DFT results

gaseous Cu(acac)2, name: bis(acetylacetonato)copper / PBE0-D3(BJ)//ωB97X-D3(BJ) (remark: not checked against measurements; a ground state's spin is unsure) / adiabatic ionization energy (AIE): 7.75 eV
gaseous ZnCl2(PH3), name: dichloro(phosphine)zinc / ωB97M-V//ωB97X-D3(BJ) (remark: not checked against measurements; DFT may falsely share the charge between the ion's pieces) / AIE (cation is a loosely bound fragment complex): 9.56 eV
gaseous ZnClI, name: chloroiodozinc / PBE0-D3(BJ)//ωB97X-D3(BJ) (remark: not checked against measurements) / adiabatic ionization energy (AIE): 9.92 eV / adiabatic electron affinity EA_ad: 1.27 eV
gaseous RuS2, name: ruthenium disulfide / CCSD(T)//ωB97X-D3(BJ) (remark: not checked against measurements; a large triples correction; a ground state's spin is unsure) / adiabatic IP (cation undergoes rearrangement): 8.19 eV